Calculated properties

## C12H8B2I2 (space group C2/m, No. 12)
HSE06 results
calculated electronic band gap: 2.4 eV

## PtNi (space group Cmmm, No. 65)
r2SCAN results
Fermi-level DOS including spin-orbit effects: 1.13 per eV per atom
atomisation energy per atom including spin-orbit effects: 4.88 eV/atom